DFT results

[r2SCAN+rVV10] AlCl3 on β-Si3N4(0001) with 6.0 Si-H and 6.0 NH per nm², coverage 0.67 per nm², intact: shortest Al-N bond length between adsorbate and surface = 2.03 Å, shortest H-bond distance r(H···Cl), surface N-H donor = 2.51 Å, largest Δr(Al–Cl) upon adsorption = 0.066 Å